First-principles data

a free-standing (111) film of 6 cation layers cut from monoclinic (P21/c) Hf0.5Zr0.5O2, Hf and Zr in alternate planes, bare, doped with 2 La for Hf and 1 O vacancy per 49 Å² cell, dopants in the second cation layer / r2SCAN+rVV10 (remark: not checked against measurements) / energy of solution of lanthanum from hexagonal La2O3, forming monoclinic HfO2: 0.101 eV per La / Δ(E_vac,near − E_vac,far) on doping (faces near to and far from the dopants): -0.73 eV
slab model of the monoclinic ZrO2 (111) surface (P21/c, free-standing, 6 cation layers), unpassivated slab, 1 La in place of Zr and 1 interstitial H per 49 Å² in-plane cell, dopants in the second cation plane from the surface / PBEsol on r2SCAN+rVV10 geometries (remark: not checked against measurements) / dissolution energy of hexagonal La2O3 together with H2O (displaced host cations form monoclinic ZrO2): -0.111 eV per La / Δ(E_vac,near − E_vac,far) on doping (faces near to and far from the dopants): 0.02 eV
a free-standing (-111) film of 6 cation layers cut from monoclinic (P21/c) HfO2, with 2 H2O taken up on each face, doped with 1 La for Hf and 1 interstitial H per 44 Å² cell, dopants in the middle layers / LDA on r2SCAN+rVV10 geometries (remark: not checked against measurements) / dissolution energy of hexagonal La2O3 together with H2O (displaced host cations form monoclinic HfO2): 0.654 eV per La
substrate-free GeO2 film (tetragonal rutile, P42/mnm) with (110) orientation and 6 layers of cations, 2 La_Ge and 1 V_O in a bare 2×1 cell of 36 Å², dopants in the first subsurface cation layer / LDA on r2SCAN+rVV10 geometries (remark: not checked against measurements) / solution energy (taking up hexagonal La2O3 and giving off rutile GeO2): 1.073 eV per La / Δ(E_vac,near − E_vac,far) on doping (faces near to and far from the dopants): -1.49 eV
a free-standing (101) film of 6 cation layers cut from anatase (I41/amd) TiO2, 2×1 cell, bare, doped with 1 La for Ti and 1 interstitial H per 39 Å² cell, dopants in the middle layers / one-shot HSE06 on r2SCAN+rVV10 orbitals and geometries (remark: not checked against measurements) / solution energy (taking up hexagonal La2O3 and H2O and giving off rutile TiO2): 1.425 eV per La